Within DFT (LDA), a sheet of Mo<sub>2</sub>S<sub>2</sub>SeTe (#8) (1-layer-thick film) (remark: doubtful) is found to have a direction-averaged hole mass m<sub>h</sub> (harmonic mean) of 1.212 m_0.
Within r²SCAN+rVV10, W<sub>4</sub>ZrTiMo<sub>2</sub>S<sub>16</sub> (#38) is found to have an average distance from Zr to its 6 nearest neighbors of 2.511 Å.
a (110)-oriented Sc<sub>2</sub>PdAg surface (#123) (11.7 Å thick film) was studied in DFT-PBEsol, where its E<sub>vac</sub> − E<sub>F</sub> equals 3.57 eV.
CuCo<sub>2</sub>Ge<sub>2</sub> (#13) was studied in DFT-HSE06, where its density of states within about 0.4 eV of the Fermi energy equals 0.216 states/eV per atom, its DOS spin polarization near E<sub>F</sub> equals 18.12 % and its max. atomic spin moment m<sub>s</sub> equals 1.582 μB.
Within PBEsol+DMFT, YRhPO (#129) is found to have a calculated energy gap of 0.00 eV.
A (111) film of YbIn<sub>3</sub> (thickness ~8 Å, Ga replacing the outermost In atoms) was studied in DFT-HSE06 (remark: doubtful), where its density of states within about 0.2 eV of the Fermi energy equals 0.460 states/eV per atom.
A neutral Ge-on-Si antisite defect (Ge<sub>Si</sub>) (site 5 of 5) in SnSi<sub>5</sub>CGe<sub>5</sub> (#8) (supercell of 36 atoms) was studied in DFT-HSE06, where its density of states within about 0.4 eV of the Fermi energy equals 0.060 states/eV per atom.
β-BiNbO<sub>4</sub> was studied in DFT (LDA) (remark: doubtful: it includes the strain energy of another functional's geometry), where its heat of formation equals -2.49 eV/atom.